Simulation summary

crystal & space group & functional & result \\
\hline
InTe & Fm-3m & r²SCAN+rVV10 & mean phonon frequency (In) 80 cm-1; mean phonon frequency (Te) 84 cm-1 \\
alphaII-vanadyl phosphate & - & r²SCAN+rVV10 & mean phonon frequency (V) 381 cm-1; mean phonon frequency (P) 633 cm-1; mean phonon frequency (O) 511 cm-1 \\
MnAs2S4 & C2/m, no. 12 & r²SCAN+rVV10 & mean phonon frequency (Mn) 145 cm-1; mean phonon frequency (As) 145 cm-1; mean phonon frequency (S) 223 cm-1 \\
MnCrSnO6 & P4_2nm, no. 102 & r²SCAN+U & mean phonon frequency (Mn) 326 cm-1; mean phonon frequency (Cr) 323 cm-1; mean phonon frequency (Sn) 208 cm-1; mean phonon frequency (O) 473 cm-1 \\
Ni2FeSbO6 & R3, no. 146 & r²SCAN+U & mean phonon frequency (Ni) 231 cm-1; mean phonon frequency (Fe) 242 cm-1; mean phonon frequency (Sb) 238 cm-1; mean phonon frequency (O) 462 cm-1 \\
CaMg2Sb2 & P-3m1, no. 164 & r²SCAN+rVV10 & mean phonon frequency (Ca) 145 cm-1; mean phonon frequency (Mg) 219 cm-1; mean phonon frequency (Sb) 107 cm-1 \\
K3Au3Sb2 & R-3m, no. 166 & r²SCAN+rVV10 & mean phonon frequency (K) 104 cm-1; mean phonon frequency (Au) 64 cm-1; mean phonon frequency (Sb) 116 cm-1 \\
RbLiLa2Se4 & Cmcm, no. 63 & r²SCAN+rVV10 & mean phonon frequency (Rb) 70 cm-1; mean phonon frequency (Li) 343 cm-1; mean phonon frequency (La) 110 cm-1; mean phonon frequency (Se) 121 cm-1 \\
Lu2GeO5 & Pnma, no. 62 & r2SCAN meta-GGA & mean phonon frequency (Lu) 135 cm-1; mean phonon frequency (Ge) 300 cm-1; mean phonon frequency (O) 458 cm-1 \\
stannite copper cobalt tin selenide & - & r2SCAN meta-GGA & mean phonon frequency (Cu) 123 cm-1; mean phonon frequency (Co) 172 cm-1; mean phonon frequency (Sn) 134 cm-1; mean phonon frequency (Se) 156 cm-1 \\
Y2SiO4(CO3) & P-1 & r2SCAN meta-GGA & mean phonon frequency (Y) 186 cm-1; mean phonon frequency (Si) 593 cm-1; mean phonon frequency (C) 1017 cm-1; mean phonon frequency (O) 505 cm-1 \\
Pb2O(SeO4) & C2/m, no. 12 & r2SCAN meta-GGA & mean phonon frequency (Pb) 79 cm-1; mean phonon frequency (Se) 323 cm-1; mean phonon frequency (O) 392 cm-1 \\
Y2Ti2O5Te2 & I4/mmm, no. 139 & r²SCAN+rVV10 & mean phonon frequency 280 cm-1; Debye temperature of the mean phonon frequency 537 K; widest phonon gap 26 cm-1; zero point energy 52.1 meV/atom; isochoric specific heat at 298 K 0.377 J/(g K) \\
C10H6CoN6NaO8 & P-1, no. 2 & r²SCAN+rVV10 & mean phonon frequency (Na) 186 cm-1; mean phonon frequency (Co) 354 cm-1; mean phonon frequency (C) 895 cm-1; mean phonon frequency (O) 490 cm-1; mean phonon frequency (N) 778 cm-1; mean phonon frequency (H) 1687 cm-1 \\
lanthanum borate (LaBO3) & Pnma, no. 62 & r2SCAN meta-GGA & mean phonon frequency (La) 133 cm-1; mean phonon frequency (B) 908 cm-1; mean phonon frequency (O) 461 cm-1 \\
NiCo2F6 & P4_2/mnm, no. 136 & r²SCAN+U & mean phonon frequency (Ni) 235 cm-1; mean phonon frequency (Co) 223 cm-1; mean phonon frequency (F) 303 cm-1 \\